First-principles data

Crystal  Space group  System  Method  Remark  Average volume per atom [Å^3/atom]
Cd6 S2 Se3 Te1  No. 6  -  PET-MAD-S 1.6 (machine-learned potential)  -  28.6
Ag5 Cu3  No. 107  -3% strain applied along the [100] axis  PBEsol  -  14.6
Au5 Mn1  No. 59  AFM stacking of FM (010) layers  PBEsol  -  16.6
Br4 Cl2 K2 Nb1  No. 12  at p = 0.5 GPa  MACE-MPA-0 (machine-learned potential)  -  31.4
Hf2Zr2C3O  R-3m  at 10 GPa  PBEsol  -  11.8
Fe1 Ir1 Pt6  No. 139  under biaxial strain of -1% in the (001) plane  PBEsol  -  14.4
C8 Nb1 Si2 Ti4 W1  No. 6  -  HSE06  -  12.3
As2 Co2 Y1  No. 139  -  PET-OMat-S (machine-learned potential)  -  15.9
C2 V2 W1  No. 36  -  SevenNet-l3i5 (machine-learned potential)  -  10.4
S3 Se1 Sn2  No. 26  -  r²SCAN  -  23.5
Al1 Mn2 S8 V3  No. 166  -  PBEsol  -  17.3
Ba1 La1 N1 O1  No. 160  -  PBEsol  -  19.4
Au2 Se3 Si1  No. 36  -  HSE06  doubtful: it relaxed to a cell whose proportions differ from the given one's by over 8%  30.4
Ge1 Mn3  No. 221  -  PBEsol  -  11.6
As2 Be1  No. 15  at p = 16 GPa  HSE06  -  16.1
As3 N5  No. 15  -  PBEsol  -  15.4